Simulation summary

## Pd4FeTi (Cmmm, No. 65), neutral Ti vacancy, supercell of 36 atoms
r²SCAN results
remark: doubtful
density of electronic states g(E) within roughly 0.4 eV on either side of the Fermi level: 0.635 states/eV per atom
spin polarization near the Fermi level: -41.64 %
net magnetic moment of the simulation cell (spin only): 18.76 μ_B
largest single-site spin moment (m_max): 3.291 μ_B

## Sn7Co3 (Im-3m, No. 229), Cd on the Sn site (7-fold site), site fraction 1/28
r²SCAN results
remark: doubtful
substitutional energy: -0.07 eV

## Mo2TiZrW4S16 (Amm2, No. 38)
PET-OMAD-S (machine-learned potential) results
remark: doubtful: it includes the strain energy of another functional's geometry
mixing enthalpy with respect to Pmm2 W2TiMoS8 and Pmm2 W2ZrMoS8: 1.256 meV atom⁻¹

## IrAsTe (P213), (001) surface, 12.3 Å film
HSE06 results
electron affinity (EA): 4.37 eV